Computed values

* the aqueous reaction HF + GeH(OH)3 → H2 + GeF(OH)3, undissociated molecules at 1 mol/L in pure water, no explicit solvent: ωB97M-V/SMD//B3LYP-D4 (remark: checked against only a few measurements; the continuum hydrates HF too weakly) Gibbs free energy change for the reaction at 25 °C -36.8 kJ/mol, ΔE$_{rxn}$ (electronic) -30.7 kJ/mol
* conversion of HCl and Ti(OH)$_3$(NH$_2$) to NH$_3$ and TiCl(OH)$_3$ in an aqueous medium, undissociated molecules at 1 mol/L in pure water, no explicit solvent: ωB97M-V/C-PCM//B3LYP-D4 (remark: checked against only a few measurements) Gibbs free energy change for the reaction at 25 °C -55.8 kJ/mol
* the aqueous reaction H2O + [Si(OH)3(OB(OH)3)]⁻ → [B(OH)4]⁻ + Si(OH)4, undissociated molecules at 1 mol/L in pure water, no explicit solvent: DLPNO-CCSD(T)/CBS//B3LYP-D4 plus ωB97M-V/SMD solvation (remark: checked against only a few measurements) Gibbs free energy change for the reaction at 25 °C 11.0 kJ/mol
* conversion of H$_2$O and Si(OH)$_3$(GeH$_3$) to Si(OH)$_4$ and GeH$_4$ in an aqueous medium, undissociated molecules at 1 mol/L in pure water, no explicit solvent: DLPNO-CCSD(T)/CBS//B3LYP-D4 plus ωB97M-V/SMD solvation (remark: checked against only a few measurements) Gibbs free energy change for the reaction at 25 °C -108.7 kJ/mol
* aqueous reaction H2O + H4O4Si2 (SMILES O[Si]1(O)O[SiH2]O1) → Si(OH)3(OSiH2OH), undissociated molecules at 1 mol/L in pure water, no explicit solvent: LC-ωPBE-D3(BJ)/SMD//B3LYP-D4 (remark: checked against only a few measurements) Gibbs free energy change for the reaction at 25 °C -82.0 kJ/mol
* conversion of Si(CH$_3$)$_4$ and HF to CH$_4$ and SiF(CH$_3$)$_3$ in an aqueous medium, undissociated molecules at 1 mol/L in pure water, no explicit solvent: PBE0-D3(BJ)/SMD//B3LYP-D4 (remark: checked against only a few measurements; the continuum hydrates HF too weakly) Gibbs free energy change for the reaction at 25 °C -136.2 kJ/mol
* the aqueous reaction SiH2F(SiH3) + H2O2 → SiH2F(OSiH3) + H2O, undissociated molecules at 1 mol/L in pure water, no explicit solvent: ωB97M-V/SMD//B3LYP-D4 (remark: checked against only a few measurements) Gibbs free energy change for the reaction at 25 °C -535.8 kJ/mol, ΔE$_{rxn}$ (electronic) -553.5 kJ/mol
* conversion of HF and Si(OH)$_3$(SnH$_3$) to SiF(OH)$_3$ and SnH$_4$ in an aqueous medium, undissociated molecules at 1 mol/L in pure water, no explicit solvent: r2SCAN-D4/SMD//B3LYP-D4 (remark: checked against only a few measurements; the continuum hydrates HF too weakly) Gibbs free energy change for the reaction at 25 °C -141.4 kJ/mol